* PuTeBr in Cmcm: r2SCAN+rVV10 mh* along c 0.28 mₑ, effective mass of holes in the a direction 2.2 mₑ
* K2TiSnCl8 in P2/m: r2SCAN+rVV10 potassium electric field gradient (Vzz) -1.75 ×10²¹ V/m², EFG asymmetry parameter η at the K site 0.23, magnitude of CQ(K) 2.56 MHz, maximum potassium nuclear quadrupole resonance (NQR) frequency 1.29 MHz, titanium electric field gradient (Vzz) 0.55 ×10²¹ V/m², EFG asymmetry parameter η at the Ti site 0.40